Computed values

Crystal & Symmetry & Functional & Remark & Result \\
\hline
HfZrCoCu & Amm2 & r²SCAN & - & field gradient Vzz (Hf) 3.00 ×10²¹ V/m²; field gradient's asymmetry (Hf) 0.63; quadrupole coupling size (Hf) 244 MHz; highest NQR line (Hf) 50.2 MHz; field gradient Vzz (Zr) -4.35 ×10²¹ V/m²; field gradient's asymmetry (Zr) 0.43 \\
Ra$_2$Se$_3$Sr & P$\bar{3}$m1, #164 & r²SCAN+rVV10 & - & electron density of states mass 1.0 m_e; effective density of conduction states at 300 K 2.6e+19 per cm³; distance to the next conduction band 1.35 eV; hole mass 0.99 m_e; hole density of states mass 1.4 m_e; effective density of valence states at 300 K 4.2e+19 per cm³ \\
CuFePt$_3$ & C2/c, #15 & r²SCAN & - & mean Bader basin volume (Fe) 9.7 Å³; mean Bader basin volume (Pt) 16.9 Å³; mean Bader basin volume (Cu) 10.2 Å³ \\
Nb2Fe3Si & P63/mmc & r²SCAN & metallic, and in good metals electrons carry most of the heat & bulk over shear modulus 1.64; longitudinal sound speed 6.41 km/s; transverse sound speed 3.72 km/s; mean sound speed 4.13 km/s; Debye temperature 517 K; minimum lattice thermal conductivity 1.4 W/(m K) \\
CeN$_4$NpSr$_2$ & P2/m, #10 & r²SCAN & - & site moments (Ce) 0.10 μB; site moments (Np) 2.65 μB \\
C$_{12}$H$_{12}$Cl$_4$Cu$_2$N$_6$ & C2/c, #15 & r²SCAN+rVV10 & - & electrons per atom (filled shells, Cu 3d) 9.3; band centre from the valence band top (filled shells, Cu 3d) -2.30 eV; electrons per atom (filled shells, C 2p) 2.6; band centre from the valence band top (filled shells, C 2p) -5.65 eV; electrons per atom (filled shells, N 2p) 3.7; band centre from the valence band top (filled shells, N 2p) -5.60 eV \\
ordered Au$_7$In$_{0.5}$Al$_{0.5}$ & Amm2, #38 & r²SCAN & - & mean Bader charge (Au) -0.20 e; mean Bader charge (In) 0.98 e; mean Bader charge (Al) 1.82 e \\
D019 InTi$_3$ & P6$_3$/mmc, #194 & r²SCAN & - & formation energy -0.18 eV per atom \\
Cs$_2$Hg$_2$S$_5$Th & P2/c, #13 & r²SCAN+rVV10 & - & mean Bader basin volume (Cs) 37.6 Å³; mean Bader basin volume (Hg) 25.3 Å³; mean Bader basin volume (Th) 21.0 Å³; mean Bader basin volume (S) 31.7 Å³ \\
CsF$_6$ScSn & P3, #143 & r²SCAN & - & energy above hull 68 meV/atom; cohesive energy 4.81 eV/atom; density 3.81 g/cm³; formation energy with spin-orbit coupling -3.339 eV/atom \\
Cu$_2$GeRh & Fmmm, #69 & r²SCAN & - & states at the Fermi level per eV per atom of its element (Cu 3d) 0.20; states at the Fermi level per eV per atom of its element (Rh 4d) 0.83; states at the Fermi level per eV per atom of its element (Ge 4s) 0.069; states at the Fermi level per eV per atom of its element (Ge 4p) 0.52 \\
AlAuCaGa & Cmc2$_1$, #36 & r²SCAN & - & mean Bader charge (Ca) 1.37 e; mean Bader charge (Au) -2.13 e; mean Bader charge (Ga) -0.34 e; mean Bader charge (Al) 1.11 e \\
Cu$_3$Se$_2$TaTe$_2$ & Cmm2, #35 & HSE06 & - & calculated band gap 1.82 eV \\
Cs2TeO4 & Pnma & r²SCAN & - & bulk modulus 21 GPa \\
B$_6$CrZr$_2$ & P6/mmm, #191 & r²SCAN & - & interband ε2 (3 eV) 15; interband ε2 (5 eV) 9.8 \\
Ca$_3$GaP$_3$ & Pnma, #62 & r²SCAN & - & hole mass (along b) 0.25 m_e; hole mass (along c) 1.2 m_e; hole mass (along a) 1.4 m_e \\